compound  space group  case  theory  remark  substitution energy E_sub [eV]
ZnMn3O7  R-3  substitutional lithium on the zinc site (LiZn), 1 in 4  HSE06 hybrid DFT  not the ground state; doubtful: it includes the strain energy of another functional's geometry  1.49